Simulation summary

DFT-LDA predicts that a two-dimensional structure of ordered Sn$_{0.5}$Ge$_{0.5}$S$_{0.25}$Se$_{0.75}$ [No. 6] (2 layers) (remark: doubtful) has an electron affinity of 4.39 eV.

r2SCAN+rVV10 gives a neutral missing Ge atom (v$_{\mathrm{Ge}}$) in a sheet of GeSb$_{2}$Se$_{2}$Te$_{2}$ (28-atom cell) (remark: doubtful) an electron affinity of 5.13 eV.